At the transition-state theory on HSE06-D3(BJ)//r²SCAN+rVV10 level, the reaction N-SiH(NMe2)2* + NH3 → N-SiH(NH2)(NMe2)* + HNMe2 (co-reactant's ligand exchange; following N-H* + SiH(NMe2)3 → N-SiH(NMe2)2* + HNMe2; the grafted Si is bonded to one NH of the surface) on β-Si3N4(0001) with 6.0 NH2 and 6.0 NH per nm² (1.50 nm² cell) (remark: r2SCAN+rVV10 missed its lab check on barriers) shows a log10 of the rate constant of crossing the barrier in s⁻¹ (from the adsorbed state, 300 °C) of -2.7 and a log10 of the rate constant of crossing the barrier in s⁻¹ (from the adsorbed state, 400 °C) of -0.6.
At the transition-state theory on r²SCAN+rVV10 level, the etch step (*O)2Si(OH)2 + H2O(g) + H2O(g) → (*O)Si(OH)3 + *OH + H2O(g) (H2O breaking the Si-O back bond, with a second H2O as the proton's relay; once the site has reacted with 1 H2O) on OH-terminated amorphous SiO2 (4.1 OH nm⁻²) (four-coordinate Si site, Si-O = 1.61/1.63/1.63/1.63 Å in the initial state, 1.63 Å bond dissociates, 1.45 nm² periodic cell) (remark: this method missed its lab check on barriers; a barrierless path may exist; one patch of a glass that a learned potential made; one site of one small amorphous model; the surface is metastable, as it has a lower form) shows a log10 of the rate constant of crossing the barrier in s⁻¹ (from the adsorbed state, 25 °C) of -10.8, a log10 of the rate constant of crossing the barrier in s⁻¹ (from the adsorbed state, 250 °C) of -0.9 and a log10 of the rate constant of crossing the barrier in s⁻¹ (from the adsorbed state, 600 °C) of 4.4.
At the transition-state theory on r²SCAN+rVV10 level, the reaction H* + H* → H2(g) (recombinative desorption) at the two atoms of one dimer (Si-H and Si-H) on otherwise clean Si(001)-2×1, calculated in a cell of four dimers (surface supercell of 1.18 nm²) (remark: this method missed its lab check on barriers) shows a log10 of the rate constant of crossing the barrier in s⁻¹ (400 °C) of -4.5, a log10 of the rate constant of crossing the barrier in s⁻¹ (600 °C) of -0.4, a log10 of the rate constant of crossing the barrier in s⁻¹ (800 °C) of 2.2 and a log10 of the rate constant of crossing the barrier in s⁻¹ (1000 °C) of 4.0.
According to transition-state theory on HSE06-D3(BJ)//r²SCAN+rVV10, the reaction SiHCl3(g) → SiHCl2* + Cl* (dissociative adsorption; SiHCl2 goes to the Ge atom and Cl to the Si atom) at the two atoms of one dimer (bare Si and bare Ge) on H-terminated Si0.5Ge0.5(001)-(2×1) apart from the reaction site, pseudomorphically strained to Si (−2.0%) (surface supercell of 2.36 nm²) (remark: r2SCAN+rVV10 missed its lab check on barriers; a barrierless path may exist; one random arrangement of the alloy) has a log10 of the rate constant of crossing the barrier in s⁻¹ (from the adsorbed state, 800 °C) of 10.2 and a log10 of the rate constant of crossing the barrier in s⁻¹ (from the adsorbed state, 1000 °C) of 10.4.